Within ωB97M-V//ωB97X-D3(BJ), dissociative electron attachment to gas-phase Ru(CO)$_4$(N$_2$) producing Ru(CO)$_3$(N$_2$)⁻ and CO (remark: not checked against measurements) is found to have a thermochemical threshold energy at 0 K of -0.23 eV.
An ordered monolayer of the alkyne C14H26 (R-C≡CH → RCC* + ½ H2, R = dodecyl) on Ru(0001) (clean surface) (Γ = 4.54 molecules nm⁻², 2/cell) was studied in rev-vdW-DF2 (remark: this kind of calculation missed its lab check; such changes were mostly too negative), where its change in work function on coating equals -1.42 eV.
the gas-phase reaction Hf(CF3)(NMe2)3 → Hf(CF3)(NMe2)2 + NMe2 was studied in a collision-limit estimate on r2SCAN-D4//PBE0-D3(BJ) (remark: not checked against measurements; a species has a lower, rearranged form), where its log10 of an upper bound on the high-pressure rate constant in s⁻¹ (200 °C) equals -22.1, its log10 of an upper bound on the high-pressure rate constant in s⁻¹ (300 °C) equals -14.7 and its log10 of an upper bound on the high-pressure rate constant in s⁻¹ (400 °C) equals -9.5.
The initial uptake of RuO4 after the inhibitor butylamine (100 Pa; a full layer wherever it stays) on bare TiN(100) versus amorphous SiO2 with 4.1 OH per nm² (precursor at 10 Pa) was studied in transition-state theory on r2SCAN+rVV10 (no better than guessing on published processes) (remark: this method missed its lab check on sticking probabilities; first steps on ideal surfaces, not a film's selectivity; one patch of a glass that a learned potential made; the limits are for a further step that takes 1 s or no time; the slab has a lower form; this approach missed its lab check on selectivity; uptake on TiN(100) is rough), where its lower limit of log10 of the uptake rate on TiN(100) over that on SiO2 (150 °C) equals 11.3, its lower limit of log10 of the uptake rate on TiN(100) over that on SiO2 (250 °C) equals 10.0, its lower limit of log10 of the uptake rate on TiN(100) over that on SiO2 (350 °C) equals 9.1, its upper limit of log10 of the uptake rate on TiN(100) over that on SiO2 (150 °C) equals 23.4, its upper limit of log10 of the uptake rate on TiN(100) over that on SiO2 (250 °C) equals 22.0 and its upper limit of log10 of the uptake rate on TiN(100) over that on SiO2 (350 °C) equals 21.1.
Nb-substituted 2H-MoS$_2$ (P63/mmc, 4.17% of Mo replaced, N_Nb = 7.7×10²⁰ cm⁻³) (bulk layered compound, periodic impurities in the neutral charge state, lattice vectors from r2SCAN+rVV10 before doping, SOC off) was studied in TASK on r2SCAN+rVV10 geometries (remark: not checked against measurements), where its dopant scattering potential for holes (rms matrix element times cell volume, between states 0.66 Å⁻¹ apart and 0.62 eV from the band edge) equals 89 eV Å³.
Within LAK on r2SCAN geometries, an H atom (neighbours Ga at 1.56 Å (which has 3 O), Ga at 1.92 Å (4 O); nearest O at 2.20 and 2.56 Å) at an O vacancy holding two H (charge +2; as one H on metal and a hydroxyl; the missing O was bonded to 4 Ga; nearest metals Ga at 1.8 Å, Ga at 2.1 Å, Ga at 2.2 Å, Ga at 2.4 Å and Ga at 3.3 Å) in amorphous Ga2O3 (remark: such values missed their lab check, which had only other elements; a learned potential made the glass) is found to have a quadrupole coupling C_Q of ²H of 0.086 MHz and a field-gradient asymmetry η of 0.33.
The reaction O-H* + Mo(NtBu)2(NMe2)2 → O-Mo(NtBu)2(NMe2)* + HNMe2 (Mo(NtBu)2(NMe2)2 = bis(tert-butylimido)bis(dimethylamido)molybdenum) at a full inhibitor layer of butylphosphonic acid (bound by BuPO3H2 + OH* → PC4H10O3* + H2O; 3.4 per nm²), less one molecule per cell, on amorphous SiO2 with 4.1 OH per nm² (1.45 nm² cell) was studied in ωB97M-V//r2SCAN+rVV10 (remark: not checked against measurements; a lower path may exist; one patch of a glass that a learned potential made; the slab has a lower form), where its transition-state energy (relative to the separated reactants) equals -0.57 eV and its activation barrier (from the adsorbed state) equals 0.65 eV.
the reaction step Ta(NH)F$_2$(ad) → Ta(HF)NF(ad) over ε-TaN(10$\bar{1}$1) with nitrogen termination was studied in harmonic transition-state theory on r2SCAN+rVV10//rev-vdW-DF2 (remark: the same calculation in rev-vdW-DF2 missed its lab check on barriers), where its log10 of the forward rate constant in s⁻¹ (200 °C) equals -10.0, its log10 of the forward rate constant in s⁻¹ (300 °C) equals -5.7, its log10 of the forward rate constant in s⁻¹ (400 °C) equals -2.7 and its log10 of the backward rate constant in s⁻¹ (300 °C) equals 9.5.
Al on Zr's site in rock-salt ZrN (Fm-3m) was studied in r²SCAN (remark: not checked against measurements), where its relaxation volume equals -5.9 Å³, its slope of the formation energy with tensile biaxial strain in the (001) plane equals 151 meV/% and its slope of the formation energy with tensile strain under uniaxial stress along [100] equals 62 meV/%.
Within scalar-relativistic Hartree-Fock, a pair of neutral Cl and I atoms in vacuum (lowest-lying state found, measured from the free-atom dissociation limit) (remark: not checked against measurements) is found to have an interaction energy (1.2 Å apart) of 78.92 eV, an interaction energy (1.3 Å apart) of 52.75 eV, an interaction energy (1.4 Å apart) of 34.49 eV, an interaction energy (1.5 Å apart) of 21.99 eV, an interaction energy (1.6 Å apart) of 13.57 eV and an interaction energy (1.8 Å apart) of 4.300 eV.
Within a mean-field microkinetic model on optB88-vdW//rev-vdW-DF2 (worse than guessing on published processes), thermal ALD of Mo on Mo(110) from Mo(PhEt)2, then HI, then H2 (doses: 10 Pa for 2 s then 100 Pa for 10 s then 100 Pa for 10 s, with 5 s purges, PhEt: ethylbenzene) (remark: this model missed its lab check; the model has no sink for the precursor's carbon, so any that stays limits growth; no growth of Mo, with solid C favoured; that may be false, as this functional puts deposition too far uphill) is found to have a net Mo growth per cycle (300 °C) of 0.00 atoms/nm² and a net Mo growth per cycle (400 °C) of 0.017 atoms/nm².
Within transition-state theory on ωB97M-V//r2SCAN+rVV10, the ligand transfer O* + NbCl5 → O-NbCl4* + Cl*, which hands Cl to a top Al atom (originally bonded to 3 O) on bare α-Al2O3(0001) (1.37 nm² cell) (remark: not checked against measurements; a higher saddle may lie on the way) is found to have a log10 of the rate constant of crossing the barrier in s⁻¹ (from the adsorbed state, 150 °C) of 11.6, a log10 of the rate constant of crossing the barrier in s⁻¹ (from the adsorbed state, 250 °C) of 11.9 and a log10 of the rate constant of crossing the barrier in s⁻¹ (from the adsorbed state, 350 °C) of 12.0.
Within scalar-relativistic PBE0, a pair of neutral Ni and Te atoms in vacuum (for the lowest-energy unrestricted determinant found) (remark: unlike r2SCAN's) is found to have a net number of unpaired spins (0.35 Å apart) of 2, a net number of unpaired spins (0.4 Å apart) of 0.00 and a net number of unpaired spins (1.2 Å apart) of 0.00.
Within r2SCAN+rVV10 on rev-vdW-DF2 geometries, an ordered monolayer of the phosphonic acid C6H7O3P (R-PO(OH)2 → RPO3H* + H*, R = phenyl, H* on a surface anion) on bare ($\bar{1}$11) surface of the monoclinic polymorph of ZrO$_2$ (Γ = 4.51 molecules nm⁻², 2/cell) (remark: this kind of calculation missed its lab check; such changes were mostly too negative) is found to have a change in work function on coating (the step in the vacuum level, with no band bending) of -1.21 eV.
the decomposition of surface-bound CH$_2$N to surface-bound HCN and hydrogen adatom on W(110) was studied in harmonic transition-state theory on optB88-vdW//rev-vdW-DF2 (remark: the same calculation in rev-vdW-DF2 missed its lab check on barriers), where its log10 of the forward rate constant in s⁻¹ (200 °C) equals 9.3, its log10 of the forward rate constant in s⁻¹ (300 °C) equals 10.0, its log10 of the forward rate constant in s⁻¹ (400 °C) equals 10.5 and its log10 of the backward rate constant in s⁻¹ (300 °C, per site at unit coverages) equals 2.6.
A substitutional Hg impurity at the Si site (Hg$_\text{Si}$) in 4H-SiC (at the h site of Si, total magnetic moment 1 μ_B for q = -1 and 0 μ_B for q = -2) was studied in HSE06 (remark: such values missed their lab check), where its emission width at 0 K (electron capture at charge -1) equals 0.33 eV and its emission width at 0 K (hole capture at charge -2) equals 0.31 eV.
An O atom (bonded to 3 In and 1 Zn; 3.32 Å from the defect) at an O vacancy (charge +2; the missing O was bonded to 3 In; nearest metals In at 2.1 Å, In at 2.4 Å, In at 2.5 Å, Ga at 3.1 Å and Zn at 3.5 Å) in In-Ga-Zn oxide (amorphous, 5:1:3 metal atomic ratio) was studied in HSE06 on r2SCAN geometries (remark: such values missed their lab check; a learned potential made the glass; the sign means little, as η is near 1), where its quadrupole coupling C_Q of ¹⁷O equals -1.40 MHz.
Within dielectric-dependent range-separated hybrid r2SCAN, substitutional Ta on the B site (Ta_B) in freestanding monolayer h-BN is found to have a most stable charge with Fermi level in mid gap of 0.00 e, a highest stable charge of 1 e and a lowest stable charge of -1 e.
Within transition-state theory on rev-vdW-DF2//r2SCAN+rVV10, the reaction SiH4(g) → SiH3* + H* (dissociative adsorption) at the two atoms of one dimer (bare Ge and bare Ge) on otherwise H-terminated Si(001)-(2×1) (surface cell area 2.36 nm²) (remark: r2SCAN+rVV10 missed its lab check on barriers) is found to have a log10 of the rate of crossing the barrier in s⁻¹ (from the gas at 1 Torr, per free site, 400 °C) of 0.3, a log10 of the rate of crossing the barrier in s⁻¹ (from the gas at 1 Torr, per free site, 600 °C) of 1.1, a log10 of the rate of crossing the barrier in s⁻¹ (from the gas at 1 Torr, per free site, 800 °C) of 1.6, a log10 of the rate of crossing the barrier in s⁻¹ (from the gas at 1 Torr, per free site, 1000 °C) of 1.9, a log10 of the rate constant of crossing the barrier in s⁻¹ (from the adsorbed state, 400 °C) of 7.7 and a log10 of the rate constant of crossing the barrier in s⁻¹ (from the adsorbed state, 600 °C) of 8.7.
Within HSE06, a substitutional Fe impurity at the Sc site (Fe$_\text{Sc}$) in monoclinic ScAl$_7$N$_8$ (Cm) (ordered alloy) (remark: this method missed its lab check on levels) is found to have a zero phonon line (hole capture at charge -1) of 3.57 eV, a relaxation energy (hole capture at charge -1) of 0.67 eV, a mean phonon energy (hole capture at charge -1) of 88 meV, a lower bound on the Huang Rhys factor (hole capture at charge -1) of 7.7, a classical barrier to nonradiative capture (hole capture at charge -1) of 3.14 eV and an emission peak if radiative (hole capture at charge -1) of 2.90 eV.
Within HSE06 ΔSCF on r2SCAN+rVV10 geometries, an O atom (in CHO2, which has no bond to the surface; bonded to C; accepting 2 H bonds from N; one of 2 alike) of reacted HCOOH (split into CHO2 (with no bond to the surface) and H (on N)) on AlN(0001) with 75% NH$_2$ and 25% NH$_3$ on the top-layer Al sites (at a coverage of 1.00/nm²) (remark: not checked against measurements; the slab has an unscreened polarization field; other products may be lower) is found to have a core-level O 1s binding-energy shift (relative to O bonded to C in gaseous HCOOH) of -4.18 eV.
Co(cyclo-CCHCHCHCH)* → Co* + cyclo-CCHCHCHCH* on Co(0001) was studied in r2SCAN+rVV10//rev-vdW-DF2 (remark: this method puts whole depositions too far uphill), where its reaction energy (each species adsorbed separately) equals 0.64 eV.
Within optB88-vdW//rev-vdW-DF2, the reaction Ru(acac)2(CO)2* → Ru(acac)(CO)2* + acac* on Al-terminated RuAl(100) (acac: acetylacetonate) (remark: the same calculation in rev-vdW-DF2 missed its lab check) is found to have an activation barrier from the adsorbed reactant of 0.46 eV and an energy of the transition state relative to the gas-phase reactant of -3.81 eV.
4-atom Sb cluster on the Ti(0001) surface (most stable structure located, not reacted with the substrate) was studied in RPBE (remark: the same calculation in r2SCAN+rVV10 missed its lab check; the slab's magnetism may be an artefact), where its binding energy per atom against isolated adatoms (positive if bound) equals -0.10 eV, its energy to detach one atom as an isolated adatom equals -0.20 eV, its binding energy per atom against free atoms (positive if bound) equals 3.86 eV and its energy to split into adsorbed clusters of 2 and 2 atoms equals -0.24 eV.